Calculated properties

SiH3(NiPr2) adsorbed on the clean Ru(0001) surface, coverage 0.99 per nm², reacted: split into SiC6H14N (on Ru) and 3 × H (on Ru), 3 Si-H bonds opened by r2SCAN+rVV10 (remark: this method missed its lab check; other products may be lower) => reaction energy for chemisorption from the gas, with reaction at the surface (negative = exothermic) -4.65 eV
amorphous SiO2 with 4.1 OH per nm², reaction [C4H9O3P]H* + HfCp2Me2 → [C4H9O3P]Hf(C5H5)2Me* + CH4 (HfCp2Me2 = bis(cyclopentadienyl)dimethylhafnium) at a full inhibitor layer of butylphosphonic acid (bound by BuPO3H2 + OH* → PC4H10O3* + H2O; 3.4 per nm²), less one molecule per cell,, 1.45 nm² cell, gas at 10 Pa by transition-state theory on ωB97M-V//r2SCAN+rVV10 (remark: not checked against measurements; one patch of a glass that a learned potential made; the slab has a lower form; with estimated vibrations) => log₁₀ of the net reaction rate per surface site (s⁻¹) at 150 °C, side reactions ignored 0.3, log₁₀ of the net reaction rate per surface site (s⁻¹) at 250 °C, side reactions ignored -0.2, log₁₀ of the net reaction rate per surface site (s⁻¹) at 350 °C, side reactions ignored -0.5
α-Al2O3 (space group R-3c), Ga(Al) defect, total spin moment of 1 μB in the -1 charge state and 0 μB in the -2 charge state by HSE06 (remark: one charge is never the lowest (negative U); such values missed their lab check) => Franck–Condon shift d_FC in charge state -1, from the geometry of charge state -2 1.71 eV, Huang–Rhys factor in charge state -1, starting from the geometry of charge state -2 38, ħω_eff, charge state q = -1, along the -1/-2 configuration coordinate 38 meV, Franck–Condon shift d_FC in charge state -2, from the geometry of charge state -1 1.55 eV, Huang–Rhys factor in charge state -2, starting from the geometry of charge state -1 34, ħω_eff, charge state q = -2, along the -1/-2 configuration coordinate 38 meV
gas-phase dissociation Si(iPr)Cl2⁺ → SiCl2⁺ + iPr by ωB97M-V//ωB97X-D3(BJ) (remark: not checked against measurements) => ΔE_diss(0 K) 4.26 eV
gas-phase reaction cyclo[C(CCH)CHCHCHCHCH] → cyclo[C(CCH)CHCCCHCH] + H2 by rev-vdW-DF2//PBE0-D3(BJ) (remark: not checked against measurements) => ΔH_rxn at 298 K 369.4 kJ/mol
tetragonal (P42/nmc) HfO2, clamped to the polar phase's (101) plane at -1% biaxial strain, in its own lowest orientation by r2SCAN (remark: not checked against measurements) => shortest axis of the pseudocubic unit cell 4.980 Å, b_pc (a_pc ≤ b_pc ≤ c_pc) 5.076 Å, longest pseudocubic axis 5.213 Å
cyclo[CH2CH2CH2CH2CH2CH]* → cyclo[CH2CH2CH2CH2CHCH]* + H* on Ir(211) by RPBE//rev-vdW-DF2 => forward barrier E_a,fwd, referenced to the adsorbed reactant 0.50 eV
clean AlN(10-10), reaction N2H4(g) → N2H3* + H* (dissociative adsorption; N2H3 goes to the Al atom and H to the N atom) at two bonded surface atoms (bare Al and bare N), 1.23 nm² cell by RPBE//r2SCAN+rVV10 (remark: r2SCAN+rVV10 missed its lab check on barriers) => activation energy with respect to the adsorbed reactant 0.47 eV, energy of the transition state above the separated reactants -1.33 eV, reverse barrier 1.45 eV
orthorhombic Ba2Pd5Ge4 (space group Cmce), crystal structure from r2SCAN, cell edges c, a, b in order of increasing length by HSE06 + Boltzmann transport with a constant mean free path (remark: not checked against measurements) => transverse orbital magnetoresistance Δρ/ρ at Bλ = 100 T nm (averaged over three axes) 3.9 %, transverse orbital magnetoresistance Δρ/ρ at Bλ = 1000 T nm (averaged over three axes) 71 %, three-axis-averaged longitudinal orbital magnetoresistance at Bλ = 100 T·nm 1.4 %, three-axis-averaged longitudinal orbital magnetoresistance at Bλ = 1000 T·nm 19 %
Ni3InN (space group Pm-3m), r2SCAN structure by PBEsol + Boltzmann transport with a constant mean free path (remark: the same calculation in r2SCAN missed its lab check) => 295 K ordinary Hall coeff. (low field, − for electrons, + for holes) 6.24 ×10⁻¹⁰ m³/C
clean (010) face of orthorhombic NiSi (Pnma, shortest axis b), C atom (bonded to 3 F and C) of intact adsorbed CF3COOH, adsorption density 0.89 nm⁻² by RPBE ΔSCF on r2SCAN+rVV10 geometries (remark: not checked against measurements; the thin slab distorts; the surface is metastable, as it has a lower form; at best metastable, as a reacted form is lower) => C 1s binding energy shift with respect to C bound to 3 F and another C in gaseous CF3COOH (adsorbate-free surface's work function added) -2.69 eV
a-In–Ga–Zn–O with cation ratio In:Ga:Zn = 10:1:1, O atom (bonded to 4 In; 3.23 Å from the defect) at interstitial H (charge -1; as H on metal; nearest metals In at 1.9 Å, In at 2.2 Å, In at 2.5 Å, In at 3.4 Å and In at 3.6 Å) by r2SCAN (remark: such values missed their lab check; a learned potential made the glass; usually not the lowest form at this charge; includes a lasting rearrangement of the glass) => ¹⁷O quadrupolar coupling constant C_Q 1.83 MHz, η (EFG) 0.81
4H-SiC (space group P63mc), F on C's site next to N on C's site, 4H polytype, charge -1, spin 1/2, on the hexagonal site of C and the quasi-cubic site of C, about C1 symmetry, nucleus: C with 4 Si at 1.85 to 1.88 Å, 1.88 Å from the atom with the most spin by PBEsol on HSE06 geometries => A_iso(¹³C) 30.4 MHz, axial component b of the carbon-13 hyperfine tensor (A∥ = a + 2b) 3.58 MHz, net spin within the atom's Voronoi cell 0.042 electrons
cubic Cu (space group Fm-3m), Mg on Cu's site at the 1/2⟨110⟩ edge dislocation, b = 1/2⟨110⟩, line direction ⟨112⟩, slip plane (111), defect spacing of 8.7 Å along the line by r2SCAN on PBEsol geometries (remark: this method missed its lab check) => segregation energy to the dislocation, sign chosen so that positive means attraction 0.32 eV
a-In-Zn-O (cation ratio In:Zn = 5:1), In atom (neighbours O at 2.10, 2.12, 2.19, 2.19 and 2.29 Å; nearest metal Zn at 3.01 Å; 3.67 Å from the defect) at an O vacancy (charge +1; the missing O was bonded to 4 In; nearest metals In at 1.9 Å, In at 2.1 Å, In at 2.4 Å, In at 2.9 Å and In at 3.7 Å) by r2SCAN (remark: not checked against measurements; a learned potential made the glass; it may ionize in a larger cell; this method's Ga and In couplings were 30 to 70% too small in two measured radicals; the isotropic part lacks core polarization; this form is never the stable one in HSE06) => isotropic part of the ¹¹⁵In hyperfine tensor 72.0 MHz, ¹¹⁵In A-tensor principal value (smallest by absolute value) 71.3 MHz, intermediate-magnitude principal value of the ¹¹⁵In hyperfine tensor 71.5 MHz, ¹¹⁵In HFCC (largest-magnitude principal component) 73.2 MHz
an isolated pair of neutral Ba and Hf atoms, lowest electronic state found, classical scattering by the repulsive part of the potential, by centre-of-mass energy by scalar-relativistic MP2 (remark: not checked against measurements) => elastic momentum-transfer cross section Q_m at 100 eV 5.83 Å², elastic momentum-transfer cross section Q_m at 300 eV 3.74 Å², elastic momentum-transfer cross section Q_m at 1000 eV 2.13 Å²
cubic ZnSe (space group F-43m), coherent twin boundary on (111), rotation twin, 3% compression along the plane normal, enthalpy at that constant normal stress by r2SCAN => excess volume per unit fault area, ΔV/A 0.017 Å, −eΔφ across the fault, going toward the cation face (φ = electrostatic potential) 0.008 eV
sinoite (Si2N2O), (N(O)–N(O)) defect complex, charge +2, C1 but nearly Cs symmetry, atom: one of the defect's two N, with 1 N and 2 Si as neighbours by r2SCAN => largest eigenvalue of the on-site force-constant matrix (all other atoms held fixed) 54.3 eV/Å², on-site force constant along the intermediate principal axis (all other atoms fixed) 25.0 eV/Å², lowest eigenvalue of the single-atom Hessian (all other atoms frozen) 11.7 eV/Å²
thermal ALD of Mo on Mo(110) from MoH2(EtCp)2, then O2, then CH3OH, doses: 10 Pa for 2 s then 100 Pa for 10 s then 100 Pa for 10 s, with 5 s purges by a mean-field microkinetic model on optB88-vdW//rev-vdW-DF2 (worse than guessing on published processes) (remark: this model missed its lab check; the precursor already loosens a ligand as it lands; the model has no sink for the precursor's carbon, so any that stays limits growth; no sign that the precursor is stable; saturation is unsure, as dense layers rebuild the surface; the window has gaps) => ALD process window, max. temperature (50–400 °C scanned) 400 °C
[La(HO2)3(H2O)3] in aqueous solution, roughly tricapped trigonal prismatic, singlet, ligand bound by 3 O and 3 OH, protonated at coordinated O ×3; ligand, in any protonation state: peroxide by B3LYP-D4/C-PCM with no outer waters => max. harmonic vib. freq. 3840 1/cm
zincblende ZnO with 50% Mg cation substitution, zero stress, one Zn24Mg24O48 special quasirandom structure (SQS) by HSE06 on r2SCAN+rVV10 geometries (remark: not checked against measurements) => valence-band-edge shift from the wurtzite phase, referenced to the anions -0.11 eV, lowest unoccupied level relative to that of the wurtzite phase, aligned at the anions -0.07 eV
gaseous VOBr3, name: tribromooxovanadium by B2GP-PLYP-D3(BJ)//ωB97X-D3(BJ) (remark: not checked against measurements; spin-contaminated) => IP_vert 10.77 eV
clean Ge(001)-(2×1) under −3.0% biaxial strain, neutral Si atom on Ge's site, 1.20 nm² supercell by r2SCAN+rVV10 => mean bond distance from Si in the top atomic layer to neighbouring host atoms 2.38 Å, average Si–host bond length for Si in the second atomic layer 2.41 Å, mean length of the Si atom's bonds to the host (in the third atomic layer (between the dimer rows)) 2.39 Å, mean length of the Si atom's bonds to the host (in the third atomic layer (under a dimer row)) 2.38 Å, mean length of the Si atom's bonds to the host (in the fourth atomic layer (between the dimer rows)) 2.40 Å, mean length of the Si atom's bonds to the host (in the fourth atomic layer (under a dimer row)) 2.36 Å
hexagonal BaTl2 (space group P6_3/mmc), crystal structure from r2SCAN by r2SCAN+SOC + Boltzmann transport with a constant mean free path (remark: not checked against measurements) => transverse orbital magnetoresistance Δρ/ρ at Bλ = 100 T nm (averaged over three axes) 6.5 %, transverse orbital magnetoresistance Δρ/ρ at Bλ = 1000 T nm (averaged over three axes) 210 %, three-axis-averaged longitudinal orbital magnetoresistance at Bλ = 100 T·nm 1.7 %, three-axis-averaged longitudinal orbital magnetoresistance at Bλ = 1000 T·nm 27 %